compound	system	method	remark	result
amorphous oxide of In and Ga in the atomic ratio 1:5	Ga atom (bonded to 5 O at 1.85 to 2.12 Å), quenched, defect-free, sample ID 3	HSE06 on r2SCAN geometries	such values missed their lab check; a learned potential made the glass; the sign means little, as η is near 1	quadrupole coupling C_Q of ⁷¹Ga 16.9 MHz
amorphous oxide of Ga and Zn in the atomic ratio 5:1	Ga atom (bonded to 4 O and 1 H; to 5 O without the defect; 2.08 Å from the defect) at an O vacancy holding two H (charge +2; as one H on metal and a hydroxyl; the missing O was bonded to 2 Ga and 1 Zn; nearest metals Ga at 1.8 Å, Ga at 2.1 Å, Zn at 2.5 Å, Ga at 2.9 Å and Ga at 3.1 Å)	LAK on r2SCAN geometries	such values missed their lab check; a learned potential made the glass; the sign means little, as η is near 1	quadrupole coupling C_Q of ⁷¹Ga -18.3 MHz
Ga2O3 with an amorphous structure	Ga atom (with a share of the trapped electrons; neighbours O at 1.89, 2.02, 2.10 and 2.10 Å; nearest metal Ga at 2.54 Å; 1.51 Å from the defect) at an O vacancy holding one H (charge -1; as H on metal; the missing O was bonded to 3 Ga; nearest metals Ga at 1.4 Å, Ga at 1.5 Å, Ga at 2.6 Å, Ga at 2.8 Å and Ga at 3.4 Å)	HSE06 on r2SCAN geometries	such values missed their lab check; a learned potential made the glass; the structure isn't a minimum in HSE06; metals trap two of the electrons	quadrupole coupling C_Q of ⁷¹Ga -21.6 MHz; field-gradient asymmetry η 0.43
amorphous In-Ga-Zn oxide (In:Ga:Zn = 2:3:1)	Ga atom (bonded to 4 O; to 5 O without the defect; 3.66 Å from the defect) at interstitial H (charge +1; as a hydroxyl; nearest metals Ga at 2.3 Å, In at 2.6 Å, In at 2.7 Å, In at 2.9 Å and In at 2.9 Å)	HSE06 on r2SCAN geometries	such values missed their lab check; a learned potential made the glass	quadrupole coupling C_Q of ⁷¹Ga 20.5 MHz
amorphous Ga-Zn oxide (Ga:Zn = 2:1)	Ga atom (bonded to 4 O; 2.53 Å from the defect) at an O vacancy (charge +2; the missing O was bonded to 3 Ga; nearest metals Ga at 2.5 Å, Ga at 3.3 Å, Zn at 3.3 Å, Zn at 3.4 Å and Ga at 3.5 Å)	LAK on r2SCAN geometries	such values missed their lab check; a learned potential made the glass; includes a lasting rearrangement of the glass	quadrupole coupling C_Q of ⁷¹Ga 32.9 MHz
amorphous indium gallium zinc oxide with an atomic ratio of In:Ga:Zn = 1:4:1	Ga atom (bonded to 4 O at 1.81 to 1.87 Å), quenched, defect-free, sample ID 3	HSE06 on r2SCAN geometries	such values missed their lab check; a learned potential made the glass; the sign means little, as η is near 1	quadrupole coupling C_Q of ⁷¹Ga -11.5 MHz
amorphous oxide of Ga and Zn in the atomic ratio 1:1	Ga atom (bonded to 4 O at 1.80 to 1.91 Å), quenched, defect-free, sample ID 8	HSE06 on r2SCAN geometries	such values missed their lab check; a learned potential made the glass	quadrupole coupling C_Q of ⁷¹Ga 18.6 MHz